Simulation summary

compound	symmetry	case	functional	remark	result	experiment
PtAu3	C2/m	(001) biaxial strain, ε = +2.4%	PBEsol	-	lowest optical phonon frequency at Γ (imaginary shown as negative) 48.53 cm⁻¹	-
CsLuO2	R-3m	-	r2SCAN	-	ρ 7.920 g/cm3; average nearest-neighbor distance 2.481 angstrom; cell parameter a 3.472 angstrom; c lattice constant 20.48 angstrom; ⟨d_NN⟩ (Lu site, 6-fold coordination) 2.290 angstrom	CsLuO2 (phase not stated): density 7.8 g/cm³
Be2Zn2STe3	P-4m2	-	MS0	-	cell volume per atom 23.0 Å^3/atom	-
4Hb-TaS2	P63/mmc	+1% biaxial strain in the (0001) plane	WC	-	density of states N(E) averaged over approximately E_F ± 0.4 eV 0.541 states/eV per atom	-
rhombohedral GeTe	-	shear strain of +2.25% between the [0001] and [1-100] directions	SCAN	-	strain energy 2.106 meV per atom; shear stress component 0.970 GPa	-
RbKPdBr4	Pmmm	shear strain of +2.25% between the [001] and [100] directions	r2SCAN	-	strain energy 0.379 meV per atom; shear stress component 0.150 GPa	-
Na4Br3F	Pm-3m	-	r2SCAN	-	m_h* (harmonic average over directions) 1.451 m_e	-
HfTi2S3	P-62c	-	PET-OMAD-S (machine-learned potential)	-	cell volume per atom 15.2 Å^3/atom	-
HfSnGe2O8	Cmmm	-	r2SCAN	-	m_h* (harmonic average over directions) 1.530 m_e; polycrystalline shear modulus in the Voigt-Reuss-Hill approximation 121.5 GPa; modulus of elasticity (Hill average) 311.1 GPa; Poisson's ratio ν_H in the Hill approximation 0.280; polycrystalline longitudinal sound velocity 7.384 km s⁻¹	-
B2SiGe3P2	C2	-	r2SCAN	-	electron effective mass 0.32 m_e	-
NbMoCN	R3m	-	PBEsol	without LO-TO splitting	highest Γ-point phonon frequency 713 cm⁻¹	-
SrCd2O3	Cmmm	-	BLYP	-	ΔE_f -1.62 eV atom⁻¹	-
Cs2KRbCa4Sb4	I4mm	-	PBEsol	-	lowest optical phonon frequency at Γ (imaginary shown as negative) 37.20 cm⁻¹; mean electronic dielectric constant ε_∞ 6.339; n_∞ (orientational average) 2.518	-
AgBS2	C2/m	-	r2SCAN	-	lowest optical phonon frequency at Γ (imaginary shown as negative) 70.38 cm⁻¹	-
Sn2GeSi5	Cmm2	-	SCAN+rVV10	-	electron effective mass 0.32 m_e	-
Ti4Ga3	P6/mmm	-	r2SCAN	-	phonon-limited basal-plane resistivity at 300 K 24.51 micro-ohm cm; ρ_c (phonon-limited, 300 K) 10.54 micro-ohm cm; electron-phonon coupling parameter 0.200; average distance an electron travels between collisions at 300 K 11.40 nm	-
TiNiGa	I4mm	-	r2SCAN	without LO-TO splitting	highest Γ-point phonon frequency 265 cm⁻¹	-
ScPtAg2	P4/mmm	pressurized to 10 GPa	PBEsol	-	cell volume per atom 15.9 Å^3/atom	-
LaMg	Cmcm	on the lattice of LaIn	HSE06	without LO-TO splitting	highest Γ-point phonon frequency 267 cm⁻¹	-
CsSnTlCl6	P312	-	HSE06	-	calculated direct band gap 2.473 eV	-
Hf4RhIn	P4/mmm	-1.2% biaxial strain in the (001) plane	PBEsol	-	density of states N(E) averaged over approximately E_F ± 0.2 eV 0.704 states/eV per atom; strain energy 2.211 meV per atom; average in-plane stress (tensile positive) -1.630 GPa	-
Sc3MgO	Pm-3m	-	SevenNet-l3i5 (machine-learned potential)	without LO-TO splitting	highest Γ-point phonon frequency 303 cm⁻¹	-
In3Al2Sb2As3	R3m	uniaxially strained by +1% along [1-100]	r2SCAN	-	cell parameter a 4.360 angstrom; c lattice constant 53.05 angstrom; ρ 4.977 g/cm3; average nearest-neighbor distance 2.598 angstrom; shortest Sb–neighbor distance in the first coordination shell 2.657 angstrom; distance from antimony to the furthest atom in its first coordination sphere 2.835 angstrom	-
Y2Ge2O7	C2/m	-	M05	-	calculated energy band gap 7.09 eV	-
La2AgAuIn2Ga4	C2	-0.8% biaxial strain in the (001) plane	PET-OMat-S (machine-learned potential)	-	lowest optical phonon frequency at Γ (imaginary shown as negative) 37.99 cm⁻¹	-
LaYCN2O2	P3m1	-	mBEEF	-	cell volume per atom 15.3 Å^3/atom	-
HfTaTi2N2	Pm	-	r2SCAN	-	calculated energy band gap 0.00 eV	-
PtMn	R-3m	-	SCAN+rVV10	not the ground state; doubtful	density of states N(E) averaged over approximately E_F ± 0.2 eV 1.121 states/eV per atom; mean carrier speed at the Fermi energy 3.653 10⁵ m/s	-
Y2ZnAl	Fm-3m	-	HSEsol	-	cell volume per atom 22.6 Å^3/atom	-
SrMgPdGe2	F222	-	mBEEF	-	calculated energy band gap 0.00 eV	-
YAgSn	P-6m2	-	WC	-	density of states N(E) averaged over approximately E_F ± 0.4 eV 0.356 states/eV per atom	-
Mg2CdZnTe4	Amm2	-	r²SCAN+D3(BJ)	-	cell volume per atom 32.2 Å^3/atom	-